{"formula": "CaAuInO₄", "sg": "C2/c", "xc": "DFT-r2SCAN", "formation energy [eV/atom]": -1.56}
{"formula": "LiVF₃", "sg": "R3c", "xc": "a test of r2SCAN+U's magnetic order (no splitting calculated)", "remark": "not an altermagnet", "mean altermagnetic splitting in HSE06 [eV]": 0.000}
{"formula": "Nb₂Mn", "sg": "I4/mcm", "xc": "DFT-r2SCAN", "formation energy [eV/atom]": 0.12}
{"formula": "α-rhombohedral boron", "xc": "AFQMC on cohesion (against r2SCAN)", "correction by AFQMC to the cohesive energy [eV per atom]": -0.22}